| formula | case | method | remark | result |
|---|---|---|---|---|
| ZrO2 in the tetragonal P42/nmc phase with 3.12% titanium substitution on the cation sublattice | stress-free, one quasi-random Zr31TiO64 cell | r2SCAN+rVV10 | - | effective coordination number of Ti 4.1; mean bond length of Ti 1.881 Å; effective coordination number of Zr 6.7; mean bond length of Zr 2.153 Å; effective coordination number of O 3.2; mean bond length of O 2.142 Å |
| HfO2 in the tetragonal P42/nmc phase with 12.5% titanium substitution on the cation sublattice | clamped to the polar phase's (111) plane at 0% biaxial strain, in its own lowest orientation, one quasi-random Hf28Ti4O64 cell | r2SCAN+rVV10 | the tetragonal cell is distorted, and is tetragonal only on average | effective coordination number of Ti 4.7; mean bond length of Ti 1.906 Å; effective coordination number of Hf 6.5; mean bond length of Hf 2.124 Å; effective coordination number of O 3.1; mean bond length of O 2.093 Å |
| CaTiO3-based perovskite alloy with 1 Y on the Ti sublattice and 1 F on the O sublattice per 8 formula units | lowest arrangement found, stress-free, space group P1 | r2SCAN+rVV10 | not checked against measurements | effective coordination number of Ti 5.5; largest displacement of Ti from its ideal site 0.22 Å; mean bond length of Y 2.170 Å; shortest bond of Y 2.147 Å; effective coordination number of Y 6; largest displacement of Y from its ideal site 0.05 Å |
| PbTiO3 with the perovskite structure | (001) film at -1% biaxial strain, space group P4mm | r2SCAN+rVV10 | not checked against measurements; functionals give different space groups | effective coordination number of Ti 5; largest displacement of Ti from its ideal site 0.27 Å; largest displacement of O from its ideal site 0.02 Å |
| oxygen-deficient Y-doped rutile TiO2 (4 Ti-site Y and 2 O vacancies in 8 f.u.) | lowest arrangement found, stress-free, space group P1 | DFT (PBEsol) | not checked against measurements; the rutile cell is probably only metastable | effective coordination number of Ti 4.6; largest displacement of Ti from its ideal site 0.79 Å; largest displacement of O from its ideal site 1.04 Å |
| monoclinic P21/c ZrO2 doped with 6.25% Ti on the cation sites | clamped to the polar phase's (001) plane at +1% biaxial strain, in its own lowest orientation, one quasi-random Zr30Ti2O64 cell | r2SCAN+rVV10 | - | effective coordination number of Ti 5.7; mean bond length of Ti 2.018 Å; effective coordination number of Zr 6.8; mean bond length of Zr 2.148 Å; effective coordination number of O 3.4; mean bond length of O 2.140 Å |
| HfO2 in the tetragonal P42/nmc phase with 6.25% titanium substitution on the cation sublattice | clamped to the polar phase's (111) plane at 0% biaxial strain, in its own lowest orientation, one quasi-random Hf30Ti2O64 cell | r2SCAN+rVV10 | - | effective coordination number of Ti 4.4; mean bond length of Ti 1.893 Å; effective coordination number of Hf 6.4; mean bond length of Hf 2.126 Å; effective coordination number of O 3.2; mean bond length of O 2.110 Å |
| polar orthorhombic (Pca21) Hf0.5Zr0.5O2 with Ti on 6.25% of the cation sites | (001) film at +2% biaxial strain, one quasi-random Hf15Zr15Ti2O64 cell | r2SCAN+rVV10 | - | effective coordination number of Ti 5.4; mean bond length of Ti 1.981 Å; effective coordination number of Hf 6.5; mean bond length of Hf 2.134 Å; effective coordination number of Zr 6.6; mean bond length of Zr 2.151 Å |
| anatase TiO2 with 1 La for Ti and 1 interstitial Li in 8 formula units | lowest arrangement found, stress-free, space group P1 | r2SCAN+rVV10 | not checked against measurements | effective coordination number of Ti 5.5; largest displacement of Ti from its ideal site 0.33 Å; largest displacement of O from its ideal site 0.82 Å; mean bond length of Li 1.928 Å; shortest bond of Li 1.890 Å; effective coordination number of Li 5 |
| Ruddlesden-Popper Sr4Ti3O10 with 1 Zr for Ti in 2 formula units | stress-free, space group C2/m | r2SCAN+rVV10 | not checked against measurements | effective coordination number of Ti 6; largest displacement of Ti from its ideal site 0.11 Å; mean bond length of Zr 2.067 Å; shortest bond of Zr 2.064 Å; effective coordination number of Zr 6; largest displacement of Zr from its ideal site 0.00 Å |
| rutile cell of 8 TiO2 formula units with 2 Ti replaced with Al and 1 O atom removed | lowest arrangement found, (100) film at +2% biaxial strain, space group P1 | r2SCAN+rVV10 | not checked against measurements | effective coordination number of Ti 5.3; largest displacement of Ti from its ideal site 0.44 Å; largest displacement of O from its ideal site 0.29 Å |
| antipolar orthorhombic (Pbca) HfO2 with Ti on 9.38% of the cation sites | stress-free, one quasi-random Hf29Ti3O64 cell | r2SCAN+rVV10 | - | effective coordination number of Ti 6.5; mean bond length of Ti 2.043 Å; effective coordination number of Hf 6.9; mean bond length of Hf 2.130 Å; effective coordination number of O 3.4; mean bond length of O 2.118 Å |
| ZrO2 in the tetragonal P42/nmc phase with 37.5% titanium substitution on the cation sublattice | stress-free, one quasi-random Zr20Ti12O64 cell | r2SCAN+rVV10 | the tetragonal cell is distorted, and is tetragonal only on average | effective coordination number of Ti 5.1; mean bond length of Ti 1.935 Å; effective coordination number of Zr 6.4; mean bond length of Zr 2.129 Å; effective coordination number of O 2.8; mean bond length of O 2.041 Å |
| rutile cell of 16 TiO2 formula units with 2 Ti replaced with Al and 1 O atom removed | lowest arrangement found, (101) film at +1% biaxial strain, space group P1 | r2SCAN+rVV10 | not checked against measurements; the rutile cell can't hold a distortion that may lower it; for one orientation of the dopants | effective coordination number of Ti 5.5; largest displacement of Ti from its ideal site 0.39 Å; largest displacement of O from its ideal site 0.17 Å |
| perovskite SrTiO3 with 1 Zn for Ti and 2 Ta for Ti in 8 formula units | lowest arrangement found, stress-free, space group P1 | r2SCAN+rVV10 | not checked against measurements; its symmetry isn't settled | effective coordination number of Ti 5.7; largest displacement of Ti from its ideal site 0.11 Å; mean bond length of Ta 1.979 Å; shortest bond of Ta 1.922 Å; effective coordination number of Ta 6; largest displacement of Ta from its ideal site 0.03 Å |
| monoclinic P21/c ZrO2 doped with 12.5% Ti on the cation sites | clamped to the polar phase's (111) plane at -2% biaxial strain, in its own lowest orientation, one quasi-random Zr28Ti4O64 cell | r2SCAN+rVV10 | the monoclinic phase is strongly distorted | effective coordination number of Ti 5.4; mean bond length of Ti 1.966 Å; effective coordination number of Zr 6.3; mean bond length of Zr 2.118 Å; effective coordination number of O 3.1; mean bond length of O 2.098 Å |
| BaTiO3 with the perovskite structure | (001) film clamped to the lattice of SrRuO3, space group P4mm | r2SCAN+rVV10 | not checked against measurements | effective coordination number of Ti 5.1; largest displacement of Ti from its ideal site 0.21 Å; largest displacement of O from its ideal site 0.05 Å |
| a (100) superlattice of anatase TiO2 and GeO2 | 1 and 1 cation planes in turn, stress-free, space group P21/m | r2SCAN+rVV10 | not checked against measurements | effective coordination number of Ti 5.9; largest displacement of Ti from its ideal site 0.04 Å; largest displacement of O from its ideal site 0.15 Å |
| Sr4Ti3O10 (Ruddlesden-Popper) | stress-free, space group Cmce | r2SCAN+rVV10 | not checked against measurements; its symmetry isn't settled | effective coordination number of Ti 6; largest displacement of Ti from its ideal site 0.05 Å; largest displacement of O from its ideal site 0.05 Å |
| sphalerite-structure Al0.67Sc0.33N:(Mg,Ti) with 8.33 at.% Mg and 8.33 at.% Ti relative to all cations | stress-free, one quasi-random Al24Sc16Ti4Mg4N48 cell | r2SCAN+rVV10 | - | effective coordination number of Ti 3.9; mean bond length of Ti 1.923 Å; effective coordination number of N 3.8; mean bond length of N 1.965 Å |
| monoclinic P21/c HfO2 doped with 3.12% Ti on the cation sites | stress-free, one quasi-random Hf31TiO64 cell | r2SCAN+rVV10 | - | effective coordination number of Ti 5.9; mean bond length of Ti 2.018 Å; effective coordination number of Hf 6.7; mean bond length of Hf 2.125 Å; effective coordination number of O 3.4; mean bond length of O 2.122 Å |
| BaTiO3 with the perovskite structure | (111) film at -2% biaxial strain, space group R3m | r2SCAN+rVV10 | not checked against measurements | effective coordination number of Ti 5.5; largest displacement of Ti from its ideal site 0.15 Å; largest displacement of O from its ideal site 0.01 Å |
| Ba2TiO4 (Ruddlesden-Popper) | stress-free, space group Cmcm | r2SCAN+rVV10 | not checked against measurements; functionals give different space groups | effective coordination number of Ti 5.8; largest displacement of Ti from its ideal site 0.05 Å; largest displacement of O from its ideal site 0.09 Å |
| rutile cell of 8 TiO2 formula units with 2 Ti replaced with Al and 1 O atom removed | lowest arrangement found, (101) film strained 50% of the way to the lattice of SnO2, space group P1 | r2SCAN+rVV10 | not checked against measurements | effective coordination number of Ti 5.2; largest displacement of Ti from its ideal site 0.46 Å; largest displacement of O from its ideal site 0.29 Å |
| polar Pca2₁ phase of Hf0.5Zr0.5O2 with 12.5 cat.% Ti | (001) film at +2% biaxial strain, one quasi-random Hf14Zr14Ti4O64 cell | r2SCAN+rVV10 | - | effective coordination number of Ti 5.5; mean bond length of Ti 1.985 Å; effective coordination number of Hf 6.4; mean bond length of Hf 2.128 Å; effective coordination number of Zr 6.4; mean bond length of Zr 2.143 Å |
| Hf0.5Zr0.5O2 in the orthorhombic Pbcn structure with 9.38% Ti substitution on the cation sublattice | stress-free, one quasi-random Zr15Hf14Ti3O64 cell | r2SCAN+rVV10 | - | effective coordination number of Ti 5.7; mean bond length of Ti 1.965 Å; effective coordination number of Hf 5.8; mean bond length of Hf 2.078 Å; effective coordination number of Zr 5.8; mean bond length of Zr 2.095 Å |
| Al,Ti-codoped m-Hf0.5Zr0.5O2 (P21/c), 12.5% Al and 6.25% Ti per cation site, compensating V_O on 3.12% of O sites | stress-free, one quasi-random Hf13Zr13Al4Ti2O62 cell | r2SCAN+rVV10 | - | effective coordination number of Ti 5.5; mean bond length of Ti 1.963 Å; effective coordination number of O 3.2; mean bond length of O 2.075 Å |
| rutile cell of 8 TiO2 formula units with 2 Ti replaced with Al and 1 O atom removed | lowest arrangement found, (001) film clamped to the lattice of RuO2, space group Cm | r2SCAN+rVV10 | not checked against measurements | effective coordination number of Ti 5.4; largest displacement of Ti from its ideal site 0.42 Å; largest displacement of O from its ideal site 0.28 Å |
| rutile TiO2 supercell (8 formula units) with 1 Lu substituting for Ti and 1 F for O | lowest arrangement found, stress-free, space group Imm2 | r2SCAN+rVV10 | not checked against measurements | effective coordination number of Ti 5.6; largest displacement of Ti from its ideal site 0.18 Å; largest displacement of F from its ideal site 0.02 Å; largest displacement of O from its ideal site 0.20 Å |
| rutile cell of 8 TiO2 formula units with 1 Ti replaced with Mg and 1 O atom removed | lowest arrangement found, (001) film at -2% biaxial strain, space group Cm | r2SCAN+rVV10 | not checked against measurements | effective coordination number of Ti 5.5; largest displacement of Ti from its ideal site 0.39 Å; largest displacement of O from its ideal site 0.20 Å |
| SrTiO3 with the perovskite structure | (001) film at +1% biaxial strain, space group Ima2 | r2SCAN+rVV10 | not checked against measurements | effective coordination number of Ti 5.8; largest displacement of Ti from its ideal site 0.12 Å; largest displacement of O from its ideal site 0.15 Å |
| Sc-doped rutile TiO2 with 2 Sc replacing Ti and 2 interstitial H per 8 formula units | lowest arrangement found, stress-free, space group P1 | r2SCAN+rVV10 | not checked against measurements | effective coordination number of Ti 5.3; largest displacement of Ti from its ideal site 0.27 Å; largest displacement of O from its ideal site 0.35 Å; mean bond length of H 0.984 Å; shortest bond of H 0.984 Å; effective coordination number of H 1 |